Mg3NiPt2Sn3 (P3m1, #156) by r2SCAN => ⟨σ_abs⟩/V over the 400–700 nm band for a small sphere in H₂O 25.6 μm² per μm³